r²SCAN run on MgGa2O4 (space group R3m) finished: r2SCAN-calculated gap in the absence of spin-orbit effects = 3.31 eV
r²SCAN run on CeZr2GeO8 (space group I-42m) finished: r2SCAN-calculated gap in the absence of spin-orbit effects = 2.09 eV
r²SCAN run on SrLaON (space group P4/mmm) finished: r2SCAN-calculated gap in the absence of spin-orbit effects = 0.57 eV
r²SCAN run on ordered W₀.₅Mo₀.₅Te₂ (space group Cmm2, orthorhombic) finished: r2SCAN-calculated gap in the absence of spin-orbit effects = 1.06 eV
r²SCAN run on Zn₃Al₂S₆ (space group R3, rhombohedral) finished: r2SCAN-calculated gap in the absence of spin-orbit effects = 3.16 eV
r²SCAN run on magnesium formate dihydrate (C₂H₆MgO₆) (space group Pbca, orthorhombic) finished: r2SCAN-calculated gap in the absence of spin-orbit effects = 5.55 eV
r²SCAN run on Cs2NiP2 (space group Cmcm) finished: r2SCAN-calculated gap in the absence of spin-orbit effects = 0.66 eV
r²SCAN run on BaPdSe₂ (space group Cmcm, orthorhombic) finished: r2SCAN-calculated gap in the absence of spin-orbit effects = 0.23 eV
r²SCAN run on LaY₂TaO₇ (space group Cmcm, orthorhombic) finished: r2SCAN-calculated gap in the absence of spin-orbit effects = 4.23 eV
r²SCAN run on Ba3AlP3 (space group P21/c) finished: r2SCAN-calculated gap in the absence of spin-orbit effects = 1.55 eV
r²SCAN run on BiAuS₂ (space group P1, triclinic) finished: r2SCAN-calculated gap in the absence of spin-orbit effects = 1.11 eV
r²SCAN run on C₁₄H₁₈Cl₄ (space group P2₁/c, monoclinic) finished: r2SCAN-calculated gap in the absence of spin-orbit effects = 4.59 eV
r²SCAN run on AgI (space group P63mc) finished: r2SCAN-calculated gap in the absence of spin-orbit effects = 1.94 eV [experimental value: AgI (phase not stated): band gap = 2.8 eV (direct)]
r²SCAN run on LaAl₃Br₁₂ (space group P3₁21, trigonal) finished: r2SCAN-calculated gap in the absence of spin-orbit effects = 3.32 eV
r²SCAN run on MgZnSnSe4 (space group I-4) finished: r2SCAN-calculated gap in the absence of spin-orbit effects = 1.73 eV
r²SCAN run on RbNaTiF6 (space group P312) finished: r2SCAN-calculated gap in the absence of spin-orbit effects = 5.64 eV